Computed values

| compound | space group | method | volume [Å³ per atom] |
|---|---|---|---|
| ScSnF5·H2O | Cm, No. 8 | r2SCAN+rVV10 | 13.8 |